Calculated properties

PBEsol run on interstitial C at the coincidence interface of tetragonal MoSi2(110) with Ti(0001), one solute per 0.71 nm² of interface, lattice-matched at 4:9 surface cells with a 0.1° twist, mismatch strain of 2.8% and 2.5% taken up by Ti (remark: not checked against measurements; an idealized interface, with no sites tried inside the Ti) finished: most negative segregation energy from an interstitial site in bulk MoSi2 (negative if segregation is favoured) = -5.14 eV
r2SCAN run on interstitial F segregated to the tetragonal MoSi2(110)/TiN(111) interface with Ti termination of the TiN, solute at the most stable interstitial site, one per 0.71 nm², 4:9 coincidence cell, 0.1° rotation, TiN strained by 0.9% and 0.6% (remark: not checked against measurements; an idealized interface, with no sites tried inside the TiN) finished: ΔE_seg (bulk interstitial reference in MoSi2, negative = segregation favored) = -4.29 eV
RPBE run on interstitial N at the (112)[1-10] symmetric tilt grain boundary in C11b MoSi2, one solute atom per 0.82 nm² (remark: not checked against measurements) finished: most negative segregation energy from an interstitial site in bulk MoSi2 (negative if segregation is favoured) = -1.23 eV